β-Ga2O3 (C2/m), nitrogen–zinc complex (N_O–Zn_Ga), in its lowest form at each charge
functional: HSE06
remark: not checked against measurements
change in formation energy at a hydrostatic volume change of -1.5% (charge 0): 101 meV
change in formation energy at a hydrostatic volume change of +1.5% (charge 0): -100 meV
change in formation energy at -2% biaxial strain in the (001) plane (charge 0): 444 meV
change in formation energy at +2% biaxial strain in the (001) plane (charge 0): -438 meV
change in formation energy at -1% strain under uniaxial stress along [100] (charge 0): 115 meV
change in formation energy at +1% strain under uniaxial stress along [100] (charge 0): -112 meV

diamond cubic Si (Fd-3m), nitrogen–sulfur complex (N_Si–S_Si), in its lowest form at each charge
functional: HSE06
change in formation energy at a hydrostatic volume change of -1.5% (charge 0): -214 meV
change in formation energy at a hydrostatic volume change of +1.5% (charge 0): 201 meV
change in formation energy at -1% strain under uniaxial stress along [110] in the most favourable orientation (charge 0): -169 meV
change in formation energy at +1% strain under uniaxial stress along [110] in the most favourable orientation (charge 0): 3 meV

α-Al2O3 (R-3c), zinc–zirconium complex (Zn_Al–Zr_Al), in its lowest form at each charge
functional: HSE06
remark: the supercell may bias an open shell's anisotropy; not checked against measurements
change in formation energy at a hydrostatic volume change of -1.5% (charge +1, Fermi level at the valence band top): 393 meV
change in formation energy at a hydrostatic volume change of +1.5% (charge +1, Fermi level at the valence band top): -385 meV
change in formation energy at -2% biaxial strain in the (001) plane (charge +1, Fermi level at the valence band top): 946 meV
change in formation energy at +2% biaxial strain in the (001) plane (charge +1, Fermi level at the valence band top): -728 meV
change in formation energy at -1% strain under uniaxial stress along [100] in the most favourable orientation (charge +1, Fermi level at the valence band top): 156 meV
change in formation energy at +1% strain under uniaxial stress along [100] in the most favourable orientation (charge +1, Fermi level at the valence band top): -147 meV

4H-SiC (P63mc), C on Si's site next to C on Si's site, in its lowest form at each charge
functional: HSE06
remark: a charge isn't stable at this strain; not checked against measurements
change in formation energy at a hydrostatic volume change of -1.5% (charge +1, Fermi level at the valence band top): -349 meV
change in formation energy at -2% biaxial strain in the (001) plane (charge +1, Fermi level at the valence band top): -712 meV